Simulation summary

* BaSbCl (Cc, No. 9), +1.5% uniaxial strain along [010], other dimensions held: SevenNet-0+D3(BJ) (machine-learned potential) (remark: doubtful: it relaxed to a cell whose proportions differ from the given one's by over 8%) lowest zone-center optical phonon frequency (negative if imaginary) 32.13 cm-1
* TaCu (P-6m2): PBE lowest zone-center optical phonon frequency (negative if imaginary) 107.6 cm-1
* ordered Hg<sub>0.5</sub>Zn<sub>0.5</sub>Te (P3m1, No. 156): PBE lowest zone-center optical phonon frequency (negative if imaginary) 24.25 cm-1
* ThOs<sub>2</sub>Si<sub>2</sub> (I4/mmm, No. 139): SevenNet-0 (machine-learned potential) lowest zone-center optical phonon frequency (negative if imaginary) 58.52 cm-1
* Fe<sub>4</sub>Co<sub>3</sub>Ni (P4/mmm, No. 123): PET-OMat-S (machine-learned potential) lowest zone-center optical phonon frequency (negative if imaginary) 120.3 cm-1
* ZnSiPAs (P3m1, No. 156): PET-OMAD-S (machine-learned potential) lowest zone-center optical phonon frequency (negative if imaginary) 73.28 cm-1
* MoCoAl2 (P4/mmm): PBEsol lowest zone-center optical phonon frequency (negative if imaginary) 138.8 cm-1
* GaAl2P2Sb (P3m1): MACE-MPA-0 (machine-learned potential) lowest zone-center optical phonon frequency (negative if imaginary) 60.08 cm-1
* ordered GaP<sub>0.5</sub>As<sub>0.5</sub> (P-4m2, No. 115), +0.5% biaxial strain in the (100) plane: r2SCAN lowest zone-center optical phonon frequency (negative if imaginary) 75.48 cm-1, direction-averaged optical dielectric constant 10.42, static refractive index n(0) averaged over directions 3.228
* ordered Sn<sub>0.5</sub>Ge<sub>2.5</sub>Pb<sub>2</sub> (I-4, No. 82): PET-OMAD-S (machine-learned potential) lowest zone-center optical phonon frequency (negative if imaginary) 31.20 cm-1
* GeSi<sub>5</sub>C<sub>6</sub> (P31m, No. 157): PBE lowest zone-center optical phonon frequency (negative if imaginary) 222.0 cm-1, direction-averaged optical dielectric constant 7.271, static refractive index n(0) averaged over directions 2.696, n<sub>e</sub> − n<sub>o</sub> 0.064
* hcp lithium metal (P6<sub>3</sub>/mmc, No. 194), +2.4% biaxial strain in the (11-20) plane: optB88-vdW lowest zone-center optical phonon frequency (negative if imaginary) 124.7 cm-1